{"compound": "O vacancy near the interface of nitrided SiO2 on 4H-SiC(11-20)", "system": "3.4 Å from interface 1 in a-SiO2, coordinated by 2 Si", "method": "TASK", "remark": "one site in one model; shallow levels aren't counted", "stable charge state q for all Fermi levels in the 4H-SiC gap [e]": 0.00}